According to DFT (PBE), chalcostibite CuSbS2 (Pnma) has a density of 4.86 g/cm³, an energy above the lowest-energy combination of other phases of -14 meV per atom and a cohesive energy of the solid of 3.34 eV/atom. In the lab, CuSbS2 (Pnma) shows a density of 4.95 g/cm³ (chalcostibite, natural mineral). According to r²SCAN+rVV10, K2H4Si3B2O12 (Fdd2) has a density of 2.52 g/cm³, an energy above the lowest-energy combination of other phases of 33 meV per atom and a cohesive energy of the solid of 5.50 eV/atom.